Computed values

* clean Ru(0001), C atom (in C6H14N; bonded to 3 H and C; one of 4 alike) of the adsorbed product of the step SiH3(NiPr2) → SiH3* + NiPr2*, surface concentration Γ = 0.99 nm⁻²: r2SCAN+rVV10 (remark: the product may have lower forms) bond length C-H 1.09 Å, bond length C-C 1.53 Å, height above the adsorbate-free surface's top heavy atom 4.1 Å